With DD-PBE0 on HSE06 geometries, we obtain for O on N's site next to Zr on Al's site in wurtzite AlN (space group P63mc) (charge +1, spin 1/2, about Cs symmetry, nucleus: Al with 4 N at 1.86 to 1.90 Å, 3.19 Å from the atom with the most spin, mean of 2 alike) (remark: the isotropic part lacks core polarization) a ²⁷Al Fermi contact coupling A_iso of 15.1 MHz and a ²⁷Al dipolar hyperfine coupling b (A_∥ = a_iso + 2b) of 1.19 MHz.
With r2SCAN on HSE06 geometries, we obtain for Zr incorporated on the Al sublattice paired with La incorporated on the Al sublattice in alpha-Al2O3 (space group R-3c) (charge 0, spin 1/2, about C3 symmetry, nucleus: Al with 6 O at 1.83 to 2.00 Å, 2.89 Å from the atom with the most spin, mean of 3 alike) (remark: the isotropic part lacks core polarization) a ²⁷Al Fermi contact coupling A_iso of 4.29 MHz and a ²⁷Al dipolar hyperfine coupling b (A_∥ = a_iso + 2b) of 0.45 MHz.